crystal; symmetry; case; functional; defect formation energy [eV]
trigonal MoTa₂Ti₆; P-3; neutral tantalum vacancy defect (VTa), 27-atom cell, from the pure elements; PET-OMat-S (machine-learned potential); 1.4